Simulation summary

Formula  Symmetry  Case  Theory  Remark  Result
In<sub>6</sub>PSb<sub>5</sub>  C2/m  -  DFT (PBEsol)  -  volume per atom 26.3 A^3/atom
Pt<sub>2</sub>YCa  P4/mmm  (1 1 0)-oriented surface, 7.3 Å film  vdW-DF-C09  doubtful: it includes the strain energy of another functional's geometry  surface energy 1.38 J m-2